Calculated properties

crystal; system; method; remark; result
free-standing (001) slab of monoclinic (P21/c) Hf₀.₅Zr₀.₅O₂ with 6 cation layers; planes alternating Hf and Zr, 2×1 in-plane supercell, unpassivated, 2 In substituting Hf plus 1 O vacancy per 53 Å² surface cell, dopants mid-film; LDA on r2SCAN+rVV10 geometries; "not checked against measurements; its sign can depend on which middle layer the dopants took"; doping-induced change in the work function difference between faces (initially higher vacuum-level face minus initially lower) -0.30 eV
slab model of the tetragonal Hf₀.₅Zr₀.₅O₂ (101) surface (P42/nmc, free-standing, 6 cation layers); indexed on a 3.6 × 3.6 × 5.2 Å cell, Hf and Zr in alternate planes, with 2 H2O taken up on each face, doped with 1 Ti for Hf per 45 Å² cell, dopants in the outermost cation layer at the face with the higher vacuum level before doping; LDA on r2SCAN+rVV10 geometries; "not checked against measurements; sensitive to the arrangement of H"; doping-induced change in the work function difference between faces (initially higher vacuum-level face minus initially lower) -0.10 eV
free-standing wurtzite (P6_3mc) ZnO(0001) slab with 7 cation layers; 2×2 cell of 36 Å², terminated by 2 OH⁻ (positive face) and 2 H⁺ (negative face), with 1 Zn replaced by Ca in the surface cation layer at the positive face; r2SCAN on r2SCAN+rVV10 geometries; "not checked against measurements; sensitive to the arrangement of H"; Δ[E_vac(+P face) − E_vac(−P face)] on doping 0.42 eV
unsupported 6-cation-layer (111) slab cleaved from ferroelectric o-Hf₀.₅Zr₀.₅O₂ (Pca21); polar axis c, Hf and Zr in alternate planes, with 1 × (OH⁻ added on the positive face and H⁺ added on the negative face), doped with 2 N for O and 1 O vacancy per 45 Å² cell, dopants in the outermost cation layer at the polarization's positive face; r2SCAN+rVV10; "not checked against measurements; includes a lasting rearrangement of the host; sensitive to the arrangement of H"; Δ[E_vac(+P face) − E_vac(−P face)] on doping -0.29 eV
a free-standing (-111) film of 6 cation layers cut from monoclinic (P21/c) ZrO2; with 2 H2O taken up on each face, doped with 1 Al for Zr and 1 interstitial H per 44 Å² cell, dopants in the outermost cation layer; PBEsol on r2SCAN+rVV10 geometries; "not checked against measurements; sensitive to the arrangement of H"; doping-induced change in the vacuum level difference (dopant-side surface minus opposite surface) -0.43 eV
unsupported 6-cation-layer (001) slab cleaved from ferroelectric o-ZrO₂ (Pca21); c as the polar axis, (1×2) cell, adsorbates: 2 OH⁻ (positive face) and 2 H⁺ (negative face), defects per 53 Å² cell: 2 Sc_Zr and 1 V_O, dopant site: outermost cation layer at the positive polar face; LDA on r2SCAN+rVV10 geometries; "not checked against measurements; includes a lasting rearrangement of the host; sensitive to the arrangement of H"; Δ[E_vac(+P face) − E_vac(−P face)] on doping 0.06 eV